DFT results

DFT (r2SCAN) gives Cs3 Ge1 Se3 [C2/m, #12] an E_f of -1.19 eV per atom.
DFT (r2SCAN) gives Cd1 Ge2 Ho2 (2 2 1) [P4/mbm, #127] a surface formation energy of 1.23 J/m2.
DFT (PBEsol) predicts that Ge2 Hf1 Ru1 [Pbam, #55] has a net spin moment of 0.00 μB/atom.
DFT (r2SCAN) predicts that hcp Ag [P63/mmc] has an E_f of 0.00 eV per atom.
DFT (r2SCAN) predicts that the V_La⁰ defect in La1 Ru1 Si2 [P2₁/m, #11] has a total magnetic moment change ΔM upon vacancy formation of 0.00 μB.
DFT (LDA) gives the (01-12) surface of Li2Mg2Cu [R-3m] a surface formation energy of 0.83 J/m2.
DFT (r2SCAN) predicts that the (103) surface of NdPt2AlSi [P4/nmm] has a DFT-r2SCAN adsorption energy of atomic hydrogen of -0.70 eV, a *OOH adsorption energy ΔE from r2SCAN of 1.643 eV and a difference in adsorption energy (H minus OOH) at the r2SCAN level of -2.34 eV.
RPBE predicts that Li2 O6 Te1 Zn2 (0 0 1) [C2/m, #12] (remark: relaxed again to a volume 10% larger than its try's) has an E_ads(H) from RPBE of 0.32 eV.
r2SCAN (on a learned potential's structures, which DFT didn't relax again where its forces were small, with any size correction from that potential's own relaxations) gives cadmium germanium nitride [I4̄2d, #122] (ion: Cu, by: interstitial, directions: 1) an interstitial Cu migration barrier along the lowest-energy path of 1.014 eV.
r2SCAN+U+rVV10 gives Cl6 Cs3 Mn1 [I4/mmm, #139] an E_f of -1.87 eV per atom.
DFT (r2SCAN) predicts that Ba2 F8 Zr1 [Pnma, #62] has a crystallographic density Dx of 5.31 g cm⁻³, a decomposition energy ΔEd (compound minus competing phases) of -22 meV atom⁻¹ and a cohesive energy of 5.74 eV per atom.
DFT (r2SCAN) gives N64 Re1 Ta63 [I4/mmm, #139] an E_f of -0.96 eV per atom.